Computed values

Compound & Case & Method & Remark & Result \\
\hline
bilayer of boron phosphide on WSSe (S-W-Se from the bottom) in AbA Cb stacking & site letters run upward, cations lowercase and anions uppercase, layers constrained to equal in-plane lattice constants & HSE06 on r²SCAN+rVV10 geometries & not checked against measurements & valence band maximum relative to the vacuum above (at K) -5.178 eV; share of the valence band maximum on layer 1 from the bottom 82 %; share of the valence band maximum on layer 2 from the bottom 18 %; conduction band minimum relative to the vacuum above (at K) -4.154 eV; share of the conduction band minimum on layer 1 from the bottom 2 %; share of the conduction band minimum on layer 2 from the bottom 98 % \\
AbC BaC-stacked HfSSe on SnS$_2$, with HfSSe ordered Se-Hf-S from the bottom & site letters run upward, cations lowercase and anions uppercase, layers constrained to equal in-plane lattice constants & rev-vdW-DF2 & not checked against measurements & valence band maximum relative to the vacuum above -5.930 eV; conduction band minimum relative to the vacuum above -5.473 eV \\
heterostructure of monolayer PtSe$_2$ on polar monolayer CuBiP$_2$Se$_6$ & cells: √3×√3 on 1×1, rotation: 30°, strained to fit: polar layer, its dipole: toward PtSe$_2$, its contact side: with Cu & optB86b-vdW & not checked against measurements & valence band maximum relative to the vacuum above -5.621 eV; conduction band minimum relative to the vacuum above -4.524 eV \\
α-In$_2$Se$_3$-like monolayer In$_2$O$_3$ & relaxation started from the polar configuration with the tetrahedral metal site below the octahedral one & r2SCAN & not checked against measurements; another form is lower than the polar one & valence band maximum relative to the vacuum above -8.241 eV; conduction band minimum relative to the vacuum above -7.593 eV \\
monolayer boron phosphide on a polar monolayer of α-In2Se3-type Ga2Se3 & 2×2 on √3×√3 cells, rotated by 30°, the polar layer strained to fit, the polar layer's dipole towards boron phosphide, which lies on its fourfold side & HSE06 on r²SCAN+rVV10 geometries & not checked against measurements & valence band maximum relative to the vacuum above (at 0.41 of the way from Γ to K in the supercell's folded zone) -4.986 eV; share of the valence band maximum on layer 1 from the bottom 100 %; share of the valence band maximum on layer 2 from the bottom 0.00 %; conduction band minimum relative to the vacuum above (at K in the supercell's folded zone) -4.126 eV; share of the conduction band minimum on layer 1 from the bottom 3 %; share of the conduction band minimum on layer 2 from the bottom 97 % \\
an NbOI2-type monolayer of ZrOI2 & relaxed from a polar start & HSE06 on r²SCAN+rVV10 geometries & not checked against measurements; it has no polar well & valence band maximum relative to the vacuum above (at Γ) -6.332 eV; conduction band minimum relative to the vacuum above (at Γ) -4.425 eV \\
a bilayer of H-MoSeTe (Se-Mo-Te from the bottom) in AbA CaC stacking & sites lettered from the bottom, anions in capitals & optB86b-vdW & not checked against measurements & valence band maximum relative to the vacuum above -4.330 eV; conduction band minimum relative to the vacuum above -3.604 eV \\
Al$_2$SeTe$_2$ quintuple layer of α-In$_2$Se$_3$ type (Te-Al-Te-Al-Se from the top) & relaxation started from the polar configuration with the tetrahedral metal site below the octahedral one & r2SCAN & not checked against measurements; another form is lower than the polar one & valence band maximum relative to the vacuum above -5.564 eV; conduction band minimum relative to the vacuum above -5.020 eV \\
a bilayer of MoSiGeN4 (N-Ge-N-Mo-N-Si-N from the bottom) on WSi2N4 in AbBcBbA CbBaBbC stacking & sites lettered from the bottom, anions in capitals, strained to a common lattice & HSE06 on r²SCAN+rVV10 geometries & not checked against measurements & valence band maximum relative to the vacuum above (at Γ) -4.894 eV; share of the valence band maximum on layer 1 from the bottom 99 %; share of the valence band maximum on layer 2 from the bottom 1 %; conduction band minimum relative to the vacuum above (at K) -3.635 eV; share of the conduction band minimum on layer 1 from the bottom 0.00 %; share of the conduction band minimum on layer 2 from the bottom 100 % \\
parallel-stacked bilayer MgCl$_2$ in the AbC BcA configuration & site letters run upward through the stack, cations lowercase and anions uppercase & LDA & not checked against measurements & valence band maximum relative to the vacuum above -8.282 eV; conduction band minimum relative to the vacuum above -2.434 eV \\
AbC BaC-stacked SnSSe on PtSe$_2$, with SnSSe ordered S-Sn-Se from the bottom & site letters run upward, cations lowercase and anions uppercase, layers constrained to equal in-plane lattice constants & rev-vdW-DF2 & not checked against measurements & valence band maximum relative to the vacuum above -5.608 eV; conduction band minimum relative to the vacuum above -5.278 eV \\
bilayer of GaSe-type Ga2SSe (S-Ga-Ga-Se from the bottom) on GaS in AbbA CaaC stacking & site letters run upward, cations lowercase and anions uppercase, layers constrained to equal in-plane lattice constants & HSE06 on r²SCAN+rVV10 geometries & not checked against measurements & valence band maximum relative to the vacuum above (at 0.14 of the way from Γ to K) -6.217 eV; share of the valence band maximum on layer 1 from the bottom 51 %; share of the valence band maximum on layer 2 from the bottom 49 %; conduction band minimum relative to the vacuum above (at M) -3.419 eV; share of the conduction band minimum on layer 1 from the bottom 79 %; share of the conduction band minimum on layer 2 from the bottom 21 % \\
HfSSe/ZrS$_2$ van der Waals bilayer in AbC BcA stacking, upper HfSSe layer with Se facing ZrS$_2$, S facing vacuum and Hf in between & site letters run upward, cations lowercase and anions uppercase, layers constrained to equal in-plane lattice constants & r²SCAN+rVV10 & not checked against measurements & valence band maximum relative to the vacuum above (at Γ) -6.097 eV; share of the valence band maximum on layer 1 from the bottom 0.00 %; share of the valence band maximum on layer 2 from the bottom 100 %; conduction band minimum relative to the vacuum above (at M) -5.226 eV; share of the conduction band minimum on layer 1 from the bottom 89 %; share of the conduction band minimum on layer 2 from the bottom 11 % \\
rhombohedrally stacked bilayer MoSi$_2$N$_4$ (AbBcBbA–BcCaCcB) & biaxial strain ε = +2%, site order: bottom to top, uppercase = anion & HSE06 on r²SCAN+rVV10 geometries & not checked against measurements & valence band maximum relative to the vacuum above (at Γ) -5.524 eV; share of the valence band maximum on layer 1 from the bottom 95 %; share of the valence band maximum on layer 2 from the bottom 5 %; conduction band minimum relative to the vacuum above (at K) -3.786 eV; share of the conduction band minimum on layer 1 from the bottom 0.00 %; share of the conduction band minimum on layer 2 from the bottom 100 % \\
bilayer of PtSSe (S-Pt-Se from the bottom) in AbC AbC stacking & site letters run upward through the stack, cations lowercase and anions uppercase & LDA & not checked against measurements & valence band maximum relative to the vacuum above -4.757 eV; conduction band minimum relative to the vacuum above -4.516 eV \\
6-layer WS$_2$ in AbA BcB CaC BcB CaC AbA stacking & site letters run upward through the stack, cations lowercase and anions uppercase & optB86b-vdW & not checked against measurements & valence band maximum relative to the vacuum above -5.393 eV; conduction band minimum relative to the vacuum above -4.314 eV \\